We ran v2-sregTM on the neutral boron interstitial in monoclinic Ti₅Se₈ (C2/m) (supercell of 26 atoms) and found that its electronic density of states near the Fermi level (within about 0.4 eV) is 0.641 states/eV per atom.

When orthorhombic CoNi₃Cu₄ (Fmm2) is calculated with r2SCAN, the volume per atom is 11.1 Å^3/atom.